Computed values

Formula  Case  Functional  Remark  EB(Ni 2p3/2) − EB(substrate Ni 2p3/2) [eV]
pristine nickel (111) substrate  surface Ni atom (bonded to 9 Ni, and to N of the adsorbate; 0.1 Å above the adsorbate-free surface's top heavy atom; one of 2 alike) beside the adsorbed product of the step N2H4 → NHNH2* + H* (N2H4 dissociates at a bond to H), 1.20 nm⁻² coverage  PBEsol ΔSCF on r2SCAN+rVV10 geometries  the product may have lower forms; about the mean of a spin-split line  -0.03
clean NiSi(010) (Pnma setting, b the shortest axis)  surface Ni atom (bonded to 5 Si, and to 2 C of the adsorbate; 0.1 Å above the adsorbate-free surface's top heavy atom) beside reacted Pt(MeCp)Me3 (split into C2H6Pt (on Ni and Si), C6H7 (on Ni and Si) and CH3 (on Si)), 0.89 nm⁻² coverage  RPBE ΔSCF on r2SCAN+rVV10 geometries  its lab check passed, but had no case like this; the thin slab distorts; the surface is metastable, as it has a lower form; other products may be lower  -0.87